First-principles data

* ordered W0.25Mo0.75S2 (Pmm2), (010) in-plane biaxial strain of -2.4%: PBE+D3(BJ) hole mass (harmonic mean over directions) 0.820 m_e, energy relative to the unstrained cell 19.68 meV/atom, mean in-plane stress, positive in tension -7.624 GPa
* monoclinic silver(I) telluride, (010) in-plane biaxial strain of +1.6%: DFT (PBE) (remark: doubtful) density of states within about 0.4 eV of the Fermi level 0.084 states/eV per atom
* CuCrHfSe4 (P2/m), +2% uniaxial strain parallel to [001]: DFT (PBEsol) largest spin moment on one atom 2.810 μB, energy relative to the unstrained cell 1.751 meV/atom, uniaxial stress, positive in tension 1.479 GPa
* ordered Sn0.75Si0.25C (Amm2), Imm2 site ordering: MACE-MPA-0 (machine-learned potential) shear modulus (Hill average) 61.18 GPa, Young's modulus (Hill average) 161.9 GPa, highest zone-centre vibration of the computed cell 618.8 cm⁻¹, energy relative to the P-43m order 36.62 meV/atom